Calculated properties

| crystal | symmetry | case | functional | result |
|---|---|---|---|---|
| TiAg3Zn12 | P4/mmm | Cd substituting for Ag (site 1 of 2), 1 in 6 | DFT-r2SCAN | unit-cell parameter a 4.002 Å; c-axis lattice parameter 14.94 Å; avg. dopant–NN distance (12 neighbors) 2.808 Å; relative change in volume per atom 1.037 % |
| barium strontium aluminum oxide BaSrAl4O8 | P-31m, no. 162 | - | DFT-r2SCAN | unit-cell parameter a 5.270 Å; c-axis lattice parameter 7.904 Å |
| tantalum selenide Ta2Se | P4/nmm, no. 129 | Au_Ta defect (14-fold site), on 1 of 16 sublattice sites | r2SCAN+D3(BJ) | unit-cell parameter a 3.349 Å; c-axis lattice parameter 10.03 Å; avg. dopant–NN distance (14 neighbors) 3.038 Å; relative change in volume per atom 0.351 % |
| Ga4AlP3Sb2 | Cm, no. 8 | Ge_Ga defect (site 2 of 4), on 1 of 12 sublattice sites | DFT-r2SCAN | unit-cell parameter a 13.54 Å; b 4.045 Å; c-axis lattice parameter 9.945 Å; avg. dopant–NN distance (4 neighbors) 2.553 Å; relative change in volume per atom 0.497 % |